## MnFeGaAs (P21), (001) surface, 14.0 Å film
GGA-PBEsol results
γ_surf: 1.6 J m⁻²

## GaAlNAs (112̄0) (P3m1), 7.1 Å thick film
GGA-PBEsol results
γ_surf: 0.2 J m⁻²

## HfZrO₄ (100) (Cmmm), 13.7 Å thick film
GGA-PBEsol results
γ_surf: 1.0 J m⁻²

## MgHf₂O₅ (001) (Cmcm), 15.5 Å thick film
MACE-MPA-0 (machine-learned potential) results
γ_surf: 1.6 J m⁻²

## AgCuSn (I4/mmm), (001) surface, 12.8 Å film
GGA-PBEsol results
remark: doubtful: it includes the strain energy of another functional's geometry
γ_surf: 0.7 J m⁻²

## K₄ZnP₂ (112̄0) (R3̄m), 5.6 Å thick film
GGA-PBEsol results
γ_surf: 0.3 J m⁻²

## alpha-quartz GeO2 (P3221), (0001) surface, 9.5 Å film
PBE+D3(BJ) results
γ_surf: 1.0 J m⁻²

## BaSnS2 (P21/c), (010) surface, 18.7 Å film
GGA-PBE results
γ_surf: 0.2 J m⁻²

## rock-salt TiN (110) (Fm3̄m), 5.9 Å thick film
LDA results
γ_surf: 3.3 J m⁻²

## hcp Cu (0001) (P6₃/mmc), 6.2 Å thick film
CHGNet 0.3.0 (machine-learned potential) results
γ_surf: 0.9 J m⁻²
measured: Cu (Fm-3m): mean surface energy = 1.67 J/m² (solid-vapour, used for boundary data at 1065 C)

## HfWO4 (Cmmm), (100) surface, 10.1 Å film
r²SCAN results
remark: doubtful: it includes the strain energy of another functional's geometry
γ_surf: 1.2 J m⁻²

## M'-YTaO₄ (010) (P2/c), 5.4 Å thick film
GGA-PBE results
remark: doubtful: it includes the strain energy of another functional's geometry
γ_surf: 0.6 J m⁻²

## Ta₂O₅ (010) (Pmmn), 13.1 Å thick film
revTPSS results
remark: doubtful: it includes the strain energy of another functional's geometry
γ_surf: 0.7 J m⁻²

## β-GaAlO₃ (100), 11.8 Å thick film
LAK results
remark: doubtful: it includes the strain energy of another functional's geometry
γ_surf: 0.9 J m⁻²

## wurtzite CdS (112̄0) (P6₃mc), 4.2 Å thick film
GGA-PBE results
γ_surf: 0.3 J m⁻²

## HfMoN₂ (112̄0) (P6̄m2), 4.4 Å thick film
MACE-MPA-0 (machine-learned potential) results
γ_surf: 1.6 J m⁻²

## Al₂SiO₅ (001) (Cmcm), 13.6 Å thick film
PET-MAD-S 1.6+D3(BJ) (machine-learned potential) results
γ_surf: 1.9 J m⁻²

## LiBGeO4 (I-4), (100) surface, 9.0 Å film
r²SCAN results
γ_surf: 1.7 J m⁻²

## HgCdS₂ (101̄0) (P6₃mc), 10.8 Å thick film
GGA-PBEsol results
γ_surf: 0.4 J m⁻²

## In2GaAl2As5 (R3m), (11-20) surface, 8.3 Å film
PET-OMat-S (machine-learned potential) results
γ_surf: 0.5 J m⁻²

## W₂MoSi₆ (010) (Fmmm), 11.8 Å thick film
MACE-MPA-0 (machine-learned potential) results
γ_surf: 2.2 J m⁻²

## K₂PbSiTe₄ (010) (C2/m), 10.5 Å thick film
r²SCAN results
remark: doubtful: it includes the strain energy of another functional's geometry
γ_surf: 0.0 J m⁻²

## WC-type NbN (112̄0), 5.9 Å thick film
GGA-PBEsol results
γ_surf: 3.2 J m⁻²

## InAlN₂ (010) (Pna2₁), 10.0 Å thick film
LAK results
remark: doubtful: it includes the strain energy of another functional's geometry
γ_surf: 1.9 J m⁻²

## CsTlClBr (P4mm), (110) surface, 10.3 Å film
PET-OMAD-S (machine-learned potential) results
γ_surf: 0.1 J m⁻²

## AlN (001) (Fm3̄m), 10.1 Å thick film
revPBE results
remark: doubtful: it includes the strain energy of another functional's geometry
γ_surf: 1.1 J m⁻²

## double perovskite Ba₂YNbO₆ (110), 6.0 Å thick film
r2SCAN+rVV10 results
γ_surf: 1.5 J m⁻²

## α-PbF2 (Pnma), (001) surface, 11.5 Å film
PET-MAD-S 1.6 (machine-learned potential) results
γ_surf: 0.3 J m⁻²

## GaSe (112̄0) (P6₃/mmc), 3.8 Å thick film
AM05 results
remark: doubtful: it includes the strain energy of another functional's geometry
γ_surf: 0.2 J m⁻²

## Zr₃Ta₂C₅ (100) (R3̄m), 11.2 Å thick film
GGA-PBEsol results
remark: doubtful: it includes the strain energy of another functional's geometry
γ_surf: 4.4 J m⁻²

## MgZn2S3 (Cm), (010) surface, 5.7 Å film
SCAN results
remark: doubtful: it includes the strain energy of another functional's geometry
γ_surf: 0.7 J m⁻²

## Cd5S3Se2 (I-4m2), (100) surface, 6.3 Å film
PET-OMAD-S (machine-learned potential) results
γ_surf: 0.4 J m⁻²